Simulation summary

BLYP run on hexagonal GaP, B at the Ga position, 1 in 18 (remark: doubtful: it includes the strain energy of another functional's geometry) finished: substitution energy = 1.10 eV
r²SCAN run on D019 Mn3Sn, Li at the Sn position, 1 in 6 (remark: doubtful: the cell may not be fully relaxed) finished: lattice constant a = 5.666 Å, lattice constant c = 4.524 Å, mean distance from the doped site to its 12 nearest neighbours = 2.816 Å, change in volume per atom = -5.076 %
HSE run on Ni8P (I4/mmm) finished: density of states within about 0.2 eV of the Fermi level = 0.368 states/eV per atom, spin polarisation near the Fermi level = -34.80 %, largest spin moment on one atom = 0.774 μB
r2SCAN-L run on Ti3C2N (Immm), (010) surface, 10.6 Å film (remark: doubtful: it includes the strain energy of another functional's geometry) finished: surface energy = 1.56 J/m²
TASK run on Sr3As2 (P-3m1) finished: hole mass (harmonic mean over directions) = 0.490 m_e
HSE run on InGa4Bi (P6/mmm), (11-20) surface, 7.1 Å film finished: calculated band gap = 0.00 eV
PBEsol+SOC run on Mo1 Pt2, (001)-oriented film, about 12 Å thick finished: work function = 5.48 eV
r²SCAN run on Cd2SSe (Pmmn), (001) surface, 7.8 Å film finished: mean distance to the nearest neighbour = 2.625 Å, distance between the film's outermost nuclei = 6.117 Å, shortest distance between two atoms = 2.564 Å
GGA-PBEsol run on L12 Ni3Ge (Pm-3m, #221), As at the Ge position, 25% As (remark: doubtful: the average over energy may be far from the value at the Fermi level itself, and can even change the other way) finished: density of states within about 0.4 eV of the Fermi level = 0.615 states/eV per atom
PET-OMat-S (machine-learned potential) run on Cr2 Mo1 W1 Zr2 (C2/m, #12) finished: volume = 16.9 Å³ per atom
r²SCAN run on Y6CoBr10 (P-1), (010) surface, 8.0 Å film finished: surface energy = 0.10 J/m²
PET-OMAD-S (machine-learned potential) run on Ca1 Se1 Te1 Y1 (R3m, #160), (11-20) surface, 6.3 Å film finished: surface energy = 0.81 J/m²
WC run on Ba2 Ge1 Pd1 (R3m, #160), (11-20) surface, 9.0 Å film finished: density of states within about 0.2 eV of the Fermi level = 0.607 states/eV per atom
GGA-PBEsol run on Ge1 Ir2 Pt6 Si7 (Pm, #6), neutral Si-site vacancy (site 2 of 7), 32-atom cell, from the pure elements finished: formation energy = 2.20 eV
r²SCAN run on Ag5 Sn1 (R32, #155) finished: formation energy = 0.01 eV per atom
r²SCAN run on Ge1 Mo1 Si1 (P4/mmm, #123), Pb at the Mo position (next to 8 Ge and 2 Si), 1 in 8 finished: lattice constant a = 3.327 Å, lattice constant c = 8.181 Å, mean distance from the doped site to its 10 nearest neighbours = 2.884 Å, change in volume per atom = 6.252 %
SOGGA11 run on Au8 Cd1 Cu5 Zn2 (Cm, #8), far pair (remark: doubtful: it includes the strain energy of another functional's geometry) finished: interaction energy of the pair (negative for attraction) = -0.154 eV
HSE run on Mg3 Pd1 (P6_3/mmc, #194), (11-20) surface, 9.2 Å film finished: calculated band gap = 0.00 eV
RS-DDH run on Mg2 O4 Si1 (P-3m1, #164), Ni at the Si position, 1 in 6 (remark: doubtful) finished: calculated widest gap near the Fermi level = 3.495 eV [experiment: undoped Mg2 O4 Si1 (forsterite, Pnma): band gap = 8.8 eV (298 K, approximate value)]
r2SCAN+D4 run on Al2 S1 Si1 (I-42d, #122), (110) surface, 11.7 Å film finished: electron affinity = 4.37 eV
HSE12s run on Fe1 Ir4 Ru1 (Pmmm, #47), neutral Ru-site vacancy, 36-atom cell finished: density of states within about 0.4 eV of the Fermi level = 0.666 states/eV per atom, spin polarisation near the Fermi level = -6.88 %, net spin moment of the cell = 20.33 μB, largest spin moment on one atom = 3.763 μB
HISS run on Cs2 F6 K1 Ti1 (Fm-3m, #225), neutral Cs-site vacancy, 30-atom cell finished: net spin moment of the cell = 2 μB, largest spin moment on one atom = 0.776 μB
HISS run on S2 Si1, (010)-oriented film, about 12 Å thick, with O for the outermost S finished: calculated smallest direct gap = 4.792 eV
r2SCAN+SOC run on Si2 Ta2 W1 (P4/mbm, #127) finished: density of states within about 0.4 eV of the Fermi level = 0.512 states/eV per atom
r²SCAN run on Be1 Te2 Zn1 (Pna2_1, #33), (010) surface, 16.5 Å film finished: calculated smallest direct gap = 2.698 eV
PET-OMat-S+D3(BJ) (machine-learned potential) run on I6 Na2 U1 (R-3, #148), free-standing 2D crystal, 1 layer finished: cleavage energy = 0.20 J/m²
PBEsol+DMFT run on Mg1 Ni1 O7 P2 (C2, #5), S at the O position (site 1 of 4), 1 in 21 finished: largest lasting moment of a d shell in the paramagnet = 1.894 μB, largest instantaneous moment of a d shell = 1.922 μB
r²SCAN run on LaZnNiGe2 (I-4m2), Au substituting for Zn, 1 in 5 finished: substitution energy = 0.14 eV
SCAN run on Al6 Ta1 V1 (P4/mmm, #123), Hf at the Ta position, 1 in 4 finished: density of states within about 0.4 eV of the Fermi level = 0.243 states/eV per atom
GGA-PBEsol run on Se4 Sn1 Ta2 (Imm2, #44) finished: bulk modulus = 56 GPa
r²SCAN run on Ge2 Sc1 Y1 (Pmc2_1, #26), (010) surface, 16.7 Å film finished: mean distance to the nearest neighbour = 2.726 Å, distance between the film's outermost nuclei = 15.52 Å, shortest distance between two atoms = 2.553 Å
r²SCAN run on Hg4 Mg2 S1 Se5 (P1, #1) finished: hole mass (harmonic mean over directions) = 0.182 m_e, shear modulus (Hill average) = 14.91 GPa, Young's modulus (Hill average) = 40.75 GPa, energy of mixing from MgHg2S3 and MgHg2Se3 in the Cm structure = 3.462 meV/atom, Poisson's ratio (Hill average) = 0.367, longitudinal speed of sound in a polycrystal = 3.336 km/s